r²SCAN+rVV10 predicts that Zr(NMe2)4 adsorbed on bare GaN(10-10) (coverage 0.55 per nm², intact) (remark: not checked against measurements; partly dissociated, with a bond stretched by over 18%) has an adsorbate binding energy Eb (more negative = stronger binding) of -4.94 eV.
r²SCAN+rVV10//rev-vdW-DF2 gives atomic I adsorbed on Co/Si-terminated CoSi2(110) (remark: the same calculation in rev-vdW-DF2 missed its lab check) an adsorption energy ΔE_ads (exothermic negative) of -2.80 eV and a ΔE_form (ref. HI(g) and H2(g)) of -1.71 eV.
RPBE//rev-vdW-DF2 predicts that adsorbed RuCl2(CO)3 on Ru(0001) with preadsorbed CH3 at 3.9 per nm² (1.02 nm² cell) (remark: the same calculation in rev-vdW-DF2 missed its lab check on clean surfaces; it may split as it lands) has an adsorption energy ΔE_ads (exothermic negative) of -1.95 eV.
RPBE//rev-vdW-DF2 predicts that Sc(N(CH3)2)3 adsorbed on Al/Sc-terminated Al3Sc(111) precovered with 10.3 H per nm² (2.03 nm² cell) (remark: the same calculation in rev-vdW-DF2 missed its lab check on clean surfaces; the surface itself rearranges) has an adsorption energy ΔE_ads (exothermic negative) of -0.20 eV and a change in adsorption energy relative to the clean surface (positive = weaker binding) of 0.55 eV.
RPBE//rev-vdW-DF2 predicts that H2O2 adsorbed on the Mo(110) surface with 2.3 preadsorbed EtCp ligands per nm² (1.75 nm² cell) (remark: the same calculation in rev-vdW-DF2 missed its lab check on clean surfaces; an adsorbed state may be short-lived) has an adsorption energy ΔE_ads (exothermic negative) of 0.06 eV.